Relaxed structures from a DFT study of CHC adsorbed on Rh(111) precovered with 6.0 N per nm²

They can include metastable forms and reference structures, such as a clean host or a free molecule. Learned potentials proposed many of the starting structures, and made any amorphous part.

A slab (C2HN6Rh64), relaxed in rev-vdW-DF2 with the first 32 atoms held:
73
Lattice="10.7803 0 0 -5.3901 9.336 0 0 0 22.5" pbc="T T F"
Rh 0 1.556 6
Rh 2.695 1.556 6
Rh 5.39 1.556 6
Rh 8.085 1.556 6
Rh -1.347 3.89 6
Rh 1.347 3.89 6
Rh 4.043 3.89 6
Rh 6.738 3.89 6
Rh -2.695 6.224 6
Rh 0 6.224 6
Rh 2.695 6.224 6
Rh 5.39 6.224 6
Rh -4.043 8.558 6
Rh -1.348 8.558 6
Rh 1.348 8.558 6
Rh 4.043 8.558 6
Rh 1.347 0.778 8.2
Rh 4.043 0.778 8.2
Rh 6.738 0.778 8.2
Rh 9.433 0.778 8.2
Rh 0 3.112 8.2
Rh 2.695 3.112 8.2
Rh 5.39 3.112 8.2
Rh 8.085 3.112 8.2
Rh -1.347 5.446 8.2
Rh 1.347 5.446 8.2
Rh 4.043 5.446 8.2
Rh 6.738 5.446 8.2
Rh -2.695 7.78 8.2
Rh 0 7.78 8.2
Rh 2.695 7.78 8.2
Rh 5.39 7.78 8.2
Rh 2.687 4.661 10.333
Rh -1.343 7.013 10.324
Rh 2.694 9.334 10.347
Rh 2.689 0 10.361
Rh 5.402 0.006 10.406
Rh 1.335 2.328 10.356
Rh 4.058 2.34 10.362
Rh 6.723 2.325 10.362
Rh 9.412 2.311 10.365
Rh -2.687 4.663 10.36
Rh -0.003 4.665 10.365
Rh 5.392 4.664 10.363
Rh -4.028 7.017 10.373
Rh 1.357 6.998 10.358
Rh 4.056 6.992 10.374
Rh 5.383 9.326 10.386
Rh 2.686 1.687 12.486
Rh -0.022 1.63 12.639
Rh -1.347 3.868 12.62
Rh 4.09 3.956 12.597
Rh 6.739 3.996 12.598
Rh -2.662 6.181 12.6
Rh 0.052 6.223 12.573
Rh 2.694 6.236 12.589
Rh 5.477 6.278 12.637
Rh 1.394 8.516 12.593
Rh 8.022 1.571 12.708
Rh -1.292 8.505 12.652
Rh 4.109 8.553 12.745
Rh 5.282 1.575 12.846
Rh 1.326 3.904 12.847
Rh -4.005 8.665 12.901
N 6.666 2.52 13.738
N 2.809 4.75 13.731
N -1.284 6.833 13.708
N 2.64 9.274 13.747
N -0.113 3.09 13.837
C 2.813 0.331 13.85
N 5.446 7.694 13.867
C 4.114 0.558 14.267
H 4.561 0.455 15.262

A slab (C2HN6Rh64), relaxed in rev-vdW-DF2 with the first 32 atoms held:
73
Lattice="10.7803 0 0 -5.3901 9.336 0 0 0 22.5" pbc="T T F"
Rh 0 1.556 6
Rh 2.695 1.556 6
Rh 5.39 1.556 6
Rh 8.085 1.556 6
Rh -1.347 3.89 6
Rh 1.347 3.89 6
Rh 4.043 3.89 6
Rh 6.738 3.89 6
Rh -2.695 6.224 6
Rh 0 6.224 6
Rh 2.695 6.224 6
Rh 5.39 6.224 6
Rh -4.043 8.558 6
Rh -1.348 8.558 6
Rh 1.348 8.558 6
Rh 4.043 8.558 6
Rh 1.347 0.778 8.2
Rh 4.043 0.778 8.2
Rh 6.738 0.778 8.2
Rh 9.433 0.778 8.2
Rh 0 3.112 8.2
Rh 2.695 3.112 8.2
Rh 5.39 3.112 8.2
Rh 8.085 3.112 8.2
Rh -1.347 5.446 8.2
Rh 1.347 5.446 8.2
Rh 4.043 5.446 8.2
Rh 6.738 5.446 8.2
Rh -2.695 7.78 8.2
Rh 0 7.78 8.2
Rh 2.695 7.78 8.2
Rh 5.39 7.78 8.2
Rh 9.426 2.32 10.345
Rh -1.355 7.016 10.324
Rh -2.703 9.332 10.344
Rh 2.697 9.332 10.334
Rh 5.38 0.005 10.419
Rh 1.343 2.331 10.368
Rh 4.04 2.334 10.362
Rh 6.736 2.337 10.35
Rh -2.69 4.675 10.363
Rh -0.008 4.676 10.378
Rh 2.697 4.664 10.363
Rh 5.386 4.665 10.372
Rh -4.034 7.008 10.367
Rh 1.348 7.013 10.364
Rh 4.045 6.99 10.368
Rh 5.387 9.324 10.38
Rh -0.03 1.62 12.62
Rh 2.682 1.575 12.585
Rh 5.344 1.571 12.596
Rh 8.046 1.58 12.587
Rh -1.367 3.852 12.65
Rh 6.807 3.952 12.585
Rh -2.674 6.157 12.604
Rh 2.663 6.23 12.585
Rh 0.02 6.254 12.584
Rh 5.441 6.255 12.632
Rh 1.319 8.553 12.605
Rh -1.373 8.558 12.727
Rh 1.3 3.891 12.799
Rh 4.023 3.896 12.763
Rh -4.102 8.592 12.778
Rh 4.023 8.553 12.77
N 7.951 0.094 13.713
N -1.336 6.859 13.719
N 2.658 0.148 13.769
N -0.122 3.055 13.84
N 2.649 4.827 13.792
N 5.35 7.678 13.849
C 5.716 3.227 13.96
C 4.676 2.498 14.352
H 4.13 2.166 15.23

A slab (C2HN6Rh64), relaxed in rev-vdW-DF2 with the first 32 atoms held:
73
Lattice="10.7803 0 0 -5.3901 9.336 0 0 0 22.5" pbc="T T F"
Rh 0 1.556 6
Rh 2.695 1.556 6
Rh 5.39 1.556 6
Rh 8.085 1.556 6
Rh -1.347 3.89 6
Rh 1.347 3.89 6
Rh 4.043 3.89 6
Rh 6.738 3.89 6
Rh -2.695 6.224 6
Rh 0 6.224 6
Rh 2.695 6.224 6
Rh 5.39 6.224 6
Rh -4.043 8.558 6
Rh -1.348 8.558 6
Rh 1.348 8.558 6
Rh 4.043 8.558 6
Rh 1.347 0.778 8.2
Rh 4.043 0.778 8.2
Rh 6.738 0.778 8.2
Rh 9.433 0.778 8.2
Rh 0 3.112 8.2
Rh 2.695 3.112 8.2
Rh 5.39 3.112 8.2
Rh 8.085 3.112 8.2
Rh -1.347 5.446 8.2
Rh 1.347 5.446 8.2
Rh 4.043 5.446 8.2
Rh 6.738 5.446 8.2
Rh -2.695 7.78 8.2
Rh 0 7.78 8.2
Rh 2.695 7.78 8.2
Rh 5.39 7.78 8.2
Rh 1.346 2.337 10.308
Rh 5.387 4.667 10.348
Rh -0.004 9.332 10.333
Rh -1.334 2.341 10.37
Rh 4.051 2.334 10.362
Rh 6.752 2.328 10.375
Rh -0.009 4.657 10.356
Rh 2.699 4.677 10.411
Rh 8.085 4.657 10.39
Rh -1.356 7.002 10.368
Rh 1.357 7.015 10.364
Rh 4.029 6.993 10.366
Rh 6.721 6.976 10.366
Rh -5.38 9.328 10.361
Rh -2.698 9.334 10.366
Rh 2.699 9.334 10.365
Rh 0.016 6.34 12.483
Rh 0.042 1.506 12.603
Rh 2.756 1.559 12.58
Rh 5.393 1.581 12.59
Rh 8.181 1.609 12.639
Rh 1.39 3.832 12.613
Rh 4.085 3.861 12.59
Rh -2.692 6.296 12.639
Rh -4.029 8.537 12.622
Rh 1.399 8.644 12.596
Rh 4.05 8.66 12.603
Rh 6.822 3.885 12.743
Rh 5.326 6.24 12.716
Rh -1.351 8.576 12.841
Rh -1.286 4.013 12.932
Rh 2.579 6.238 12.879
N 5.51 0.1 13.737
N 1.421 2.194 13.7
N 5.35 4.596 13.739
N 3.986 7.192 13.751
N -2.79 7.758 13.833
N 8.163 3.026 13.865
C 0.251 4.894 13.869
C 1.019 5.96 14.289
H 1.06 6.509 15.234

A slab (C2HN6Rh64), relaxed in rev-vdW-DF2 with the first 32 atoms held:
73
Lattice="10.7803 0 0 -5.3901 9.336 0 0 0 22.5" pbc="T T F"
Rh 0 1.556 6
Rh 2.695 1.556 6
Rh 5.39 1.556 6
Rh 8.085 1.556 6
Rh -1.347 3.89 6
Rh 1.347 3.89 6
Rh 4.043 3.89 6
Rh 6.738 3.89 6
Rh -2.695 6.224 6
Rh 0 6.224 6
Rh 2.695 6.224 6
Rh 5.39 6.224 6
Rh -4.043 8.558 6
Rh -1.348 8.558 6
Rh 1.348 8.558 6
Rh 4.043 8.558 6
Rh 1.347 0.778 8.2
Rh 4.043 0.778 8.2
Rh 6.738 0.778 8.2
Rh 9.433 0.778 8.2
Rh 0 3.112 8.2
Rh 2.695 3.112 8.2
Rh 5.39 3.112 8.2
Rh 8.085 3.112 8.2
Rh -1.347 5.446 8.2
Rh 1.347 5.446 8.2
Rh 4.043 5.446 8.2
Rh 6.738 5.446 8.2
Rh -2.695 7.78 8.2
Rh 0 7.78 8.2
Rh 2.695 7.78 8.2
Rh 5.39 7.78 8.2
Rh 1.344 2.333 10.343
Rh 0.009 4.658 10.327
Rh 5.39 4.67 10.347
Rh 4.042 7.011 10.332
Rh 6.723 7.005 10.346
Rh 2.695 0.007 10.371
Rh 5.39 0.007 10.355
Rh 8.075 0.01 10.366
Rh 10.773 0.003 10.391
Rh -1.338 2.339 10.368
Rh 4.048 2.326 10.367
Rh 6.732 2.329 10.374
Rh -2.682 4.664 10.359
Rh 2.698 4.653 10.409
Rh -1.346 6.996 10.379
Rh 1.361 6.998 10.359
Rh 2.74 1.575 12.586
Rh 8.141 1.621 12.64
Rh 4.084 3.927 12.597
Rh -1.407 3.951 12.609
Rh 6.773 3.979 12.609
Rh 0.037 6.245 12.579
Rh 2.68 6.226 12.587
Rh 5.38 6.24 12.627
Rh -2.722 6.253 12.641
Rh -3.985 8.532 12.628
Rh 1.344 8.519 12.578
Rh 5.44 1.502 12.733
Rh 1.36 3.904 12.716
Rh 4.03 8.598 12.75
Rh 0.038 1.529 12.787
Rh -1.37 8.529 12.78
N -0.123 4.765 13.703
N 3.997 6.942 13.721
N 9.354 0.849 13.84
N 1.51 2.284 13.767
N -2.8 7.716 13.842
N 0.109 9.222 13.784
C 5.436 3.01 13.915
C 5.409 4.295 14.277
H 5.378 4.897 15.182

A slab (C2HN6Rh64), relaxed in rev-vdW-DF2 with the first 32 atoms held:
73
Lattice="10.7803 0 0 -5.3901 9.336 0 0 0 22.5" pbc="T T F"
Rh 0 1.556 6
Rh 2.695 1.556 6
Rh 5.39 1.556 6
Rh 8.085 1.556 6
Rh -1.347 3.89 6
Rh 1.347 3.89 6
Rh 4.043 3.89 6
Rh 6.738 3.89 6
Rh -2.695 6.224 6
Rh 0 6.224 6
Rh 2.695 6.224 6
Rh 5.39 6.224 6
Rh -4.043 8.558 6
Rh -1.348 8.558 6
Rh 1.348 8.558 6
Rh 4.043 8.558 6
Rh 1.347 0.778 8.2
Rh 4.043 0.778 8.2
Rh 6.738 0.778 8.2
Rh 9.433 0.778 8.2
Rh 0 3.112 8.2
Rh 2.695 3.112 8.2
Rh 5.39 3.112 8.2
Rh 8.085 3.112 8.2
Rh -1.347 5.446 8.2
Rh 1.347 5.446 8.2
Rh 4.043 5.446 8.2
Rh 6.738 5.446 8.2
Rh -2.695 7.78 8.2
Rh 0 7.78 8.2
Rh 2.695 7.78 8.2
Rh 5.39 7.78 8.2
Rh 5.391 4.67 10.329
Rh 4.041 6.994 10.329
Rh -0.015 9.319 10.346
Rh 2.706 0.002 10.351
Rh -1.337 2.332 10.354
Rh 1.334 2.335 10.368
Rh 4.074 2.315 10.355
Rh 6.746 2.34 10.37
Rh -2.674 4.671 10.393
Rh 0 4.666 10.353
Rh 2.71 4.683 10.379
Rh -1.359 7.008 10.361
Rh 1.322 7.008 10.401
Rh 6.738 6.99 10.407
Rh -5.387 9.33 10.379
Rh 2.691 9.332 10.375
Rh 2.692 1.618 12.524
Rh 8.072 1.537 12.602
Rh 5.42 1.581 12.592
Rh 4.038 3.827 12.622
Rh 1.425 3.894 12.606
Rh 6.78 3.887 12.603
Rh -2.711 6.241 12.583
Rh 2.645 6.242 12.605
Rh -4.066 8.541 12.558
Rh 1.312 8.592 12.629
Rh 4.005 8.568 12.584
Rh -1.302 3.835 12.733
Rh 5.383 6.218 12.728
Rh -0.039 6.277 12.71
Rh 0.035 1.479 12.805
Rh -1.414 8.727 13.564
N 5.413 4.534 13.708
N 0.168 4.667 13.724
N 3.912 7.083 13.708
N 9.329 2.224 13.797
N 5.671 0.223 13.884
N -1.54 6.884 13.857
C 2.302 0.377 13.998
C 0.959 0.368 14.299
H 0.409 0.09 15.202

A slab (N6Rh64), relaxed in rev-vdW-DF2 with the first 32 atoms held:
70
Lattice="10.7803 0 0 -5.3901 9.336 0 0 0 22.5" pbc="T T F"
Rh 0 1.556 6
Rh 2.695 1.556 6
Rh 5.39 1.556 6
Rh 8.085 1.556 6
Rh -1.347 3.89 6
Rh 1.347 3.89 6
Rh 4.043 3.89 6
Rh 6.738 3.89 6
Rh -2.695 6.224 6
Rh 0 6.224 6
Rh 2.695 6.224 6
Rh 5.39 6.224 6
Rh -4.043 8.558 6
Rh -1.348 8.558 6
Rh 1.348 8.558 6
Rh 4.043 8.558 6
Rh 1.347 0.778 8.2
Rh 4.043 0.778 8.2
Rh 6.738 0.778 8.2
Rh 9.433 0.778 8.2
Rh 0 3.112 8.2
Rh 2.695 3.112 8.2
Rh 5.39 3.112 8.2
Rh 8.085 3.112 8.2
Rh -1.347 5.446 8.2
Rh 1.347 5.446 8.2
Rh 4.043 5.446 8.2
Rh 6.738 5.446 8.2
Rh -2.695 7.78 8.2
Rh 0 7.78 8.2
Rh 2.695 7.78 8.2
Rh 5.39 7.78 8.2
Rh 1.34 2.331 10.347
Rh 0.01 4.661 10.329
Rh 4.038 7.016 10.334
Rh 6.725 7.009 10.344
Rh -0.009 9.328 10.336
Rh 2.688 0.005 10.37
Rh 8.082 0.002 10.375
Rh 10.773 0.002 10.399
Rh -1.333 2.338 10.365
Rh 4.042 2.325 10.356
Rh 6.743 2.323 10.357
Rh -2.683 4.673 10.352
Rh 2.692 4.662 10.403
Rh 5.387 4.67 10.355
Rh -1.345 7.002 10.39
Rh 1.353 7.007 10.371
Rh 4.099 3.863 12.522
Rh 6.759 3.892 12.543
Rh 2.76 1.572 12.58
Rh 5.437 1.636 12.602
Rh 8.121 1.622 12.624
Rh -1.4 3.942 12.603
Rh -2.746 6.21 12.634
Rh 0.039 6.245 12.594
Rh 2.685 6.222 12.594
Rh 5.404 6.167 12.591
Rh -3.966 8.514 12.628
Rh 1.318 8.562 12.598
Rh 1.357 3.89 12.718
Rh 0.035 1.502 12.81
Rh -1.356 8.549 12.832
Rh 4.042 8.556 12.775
N 5.484 0.117 13.716
N -0.117 4.758 13.701
N 4.062 6.85 13.704
N 9.326 0.826 13.821
N 1.517 2.265 13.761
N -2.772 7.686 13.831
